Computed values

compound & case & functional & remark & highest occupied level of the slab (before the step, relative to vacuum) [eV] & lowest unoccupied level of the slab (before the step, relative to vacuum) [eV] & change in the cell's outward dipole (at the transition state, from the surface before the step) [e Å] \\
\hline
a-SiO$_2$ with Si-CH$_3$ species at an areal density of 4.1 nm⁻² & etch step (*O)2Si(CH3)2 + HF(g) + H2O(g) → (*O)SiF(CH3)2 + *OH + H2O(g) (HF breaking the Si-O back bond, with H2O as the proton's relay), cleavage of the 1.65 Å bond of the Si initially coordinated by O at 1.64 and 1.65 Å and C at 1.84 and 1.85 Å, cell area 1.45 nm² & r2SCAN+rVV10 & one patch of a glass that a learned potential made; one site of one small amorphous model & -7.25 & -1.11 & 0.01 \\